Compound & Space group & System & Theory & Remark & Result \\
\hline
α-cristobalite SiO2(101) with 4.9 single silanols per nm² & - & band of the O-H stretch of hydrogen-bonded OH bonded to Si (the higher in wavenumber of 2 such; one mode per cell) at the reacting site after the step O-H* + SiMe3(NEt2) → O-SiMe2(NEt2)* + CH4, 1.6 nm² cell & GGA-PBEsol & the product may have lower forms & average length of the stretching bonds 0.995 Å \\
2×1-reconstructed (100) face of silicon with one hydrogen atom chemisorbed on every dimer atom & - & band of the N-C stretch of CH2 bonded to C and N (mixed with the N-C stretch of CH3 bonded to N; one mode per cell) at the reacting site after the step Si-H* + Hf(NEtMe)4 → Si-NEtMe* + HfH(NEtMe)3, 1.2 nm² surface cell & r²SCAN+rVV10 & not checked against measurements; the product may have lower forms & infrared band strength per cell for out-of-plane polarisation 2.0 km/mol \\
gaseous GaBr3(C2H4) & - & name: tribromo(ethylene)gallium & binary-encounter-Bethe (BEB) theory on G0W0 levels//ωB97X-D3(BJ) & not checked against measurements & k$_{ion}$ (Maxwellian electrons, k$_{BT}$ = 2 eV) 6.3e-16 m³/s; k$_{ion}$ (Maxwellian electrons, k$_{BT}$ = 3 eV) 5.3e-15 m³/s; k$_{ion}$ (Maxwellian electrons, k$_{BT}$ = 5 eV) 3.3e-14 m³/s; k$_{ion}$ (Maxwellian electrons, k$_{BT}$ = 10 eV) 1.6e-13 m³/s \\
2H-phase MoSe$_2$ (P63/mmc) with 2.08% Te-for-Se substitution (dopant concentration 6.7×10²⁰ cm⁻³) & - & layered bulk crystal, periodic neutral dopants, pristine r2SCAN+rVV10 cell, no SOC & r²SCAN on r²SCAN+rVV10 geometries & not checked against measurements & number of free carriers per dopant atom in the host bands 0.00 \\
SiH2CH3 adsorbed on Si-terminated MnP-type RhSi(011) (axes b < a < c) precovered with 4.4 PF3 per nm² & - & supercell area of 1.58 nm² & optB88-vdW//rev-vdW-DF2 & the same calculation in rev-vdW-DF2 missed its lab check on clean surfaces & reaction energy to form it from the gases CH$_4$, SiH$_4$ and H$_2$ -0.21 eV; ΔE$_{ads}$ relative to the clean surface (positive = weaker adsorption) 0.72 eV \\
uncharged 180° domain wall in an NbOI2-type monolayer of NbOFCl (Cl and F on alternate bridges, with the metals paired across Cl) & - & started between two pairs of chains, two walls per 4 cells & r²SCAN+rVV10 & not checked against measurements; the wall may be at a saddle, and functionals differ widely & domain-wall energy per unit length (negative when stripes are favoured) -2.70 meV/Å; DW thickness via the steepest gradient between neighbouring rows 3.1 Å; maximum polar displacement within a domain as a fraction of the single-domain value 1.08 \\
Cd-doped layered hexagonal ZnO (8.33% of cation sites, layers held flat) & - & Zn$_{44}$Cd$_4$O$_{48}$ SQS supercell, one configuration, coherent with wurtzite (0001) at +1% biaxial strain & r²SCAN+rVV10 & not checked against measurements & lattice parameter a 3.289 Å; c-axis lattice parameter 4.791 Å \\
reaction Sc(Me-amd)Cp2* → Sc(Me-amd)(Cp)* + (Cp)* on Al/Sc-terminated Al3Sc(111) precovered with 6.9 CH3 per nm² & - & 2.03 nm² cell, Me-amd: N,N'-dimethylacetamidinate & harmonic transition-state theory on RPBE//rev-vdW-DF2 & only an estimate, as no saddle converged; may be too fast, as any rise to the separated fragments isn't counted & log10(s$_r$) at 300 °C, with s$_r$ the reactive sticking coefficient without blocking by the layer -38.8 \\
ordered ZnSe$_{0.25}$S$_{0.75}$ & P$\bar{4}$3m & Sr on the Zn site, ordered compound, μ$_i$ set to the pure elements & r²SCAN with HSE06 band edges & not converged with the cell's size; not checked against measurements & formation energy (E$_F$ = E$_g$/2) -1.14 eV; ground-state defect charge for E$_F$ − E$_V$ = E$_g$/2 0.00 e \\
A-lanthanum(III) oxide & - & H-Hf pair (H$_{\mathrm{i}}$–Hf$_{\mathrm{La}}$), charge -1, spin 1/2, about Cs symmetry, nucleus: Hf with 5 O at 2.05 to 2.12 Å and 1 H at 2.10 Å, part of the defect, 4.13 Å from the atom with the most spin & r²SCAN on HSE06 geometries & a lower, rearranged state exists; the cell is far too small for this state & net spin within the atom's Voronoi cell 0.003 electrons \\
interstitial H in amorphous In2O3 (in cells of 150 atoms) & - & N = 150 atoms, sample 1, E$_F$ − E$_{CBM}$ = 0, with respect to ½H$_2$ & HISS & a learned potential made the glass; not checked against measurements & defect formation energy at the lowest-energy site, q = +1 -1.48 eV; most-stable-site formation energy (charge -1, only hydridic H counted at -1) 0.73 eV \\
intermediate of the gas-phase ligand exchange Cu(dmap)2 + AlH(CH3)2 → CuH(dmap) + Al(dmap)(CH3)2 & - & doublet, with both the old and the new bonds; dmap: 1-dimethylamino-2-propoxide & ωB97M-V//ωB97X-D3(BJ) & not checked against measurements & enthalpy change from the free reactants at 298 K -175.9 kJ mol⁻¹ \\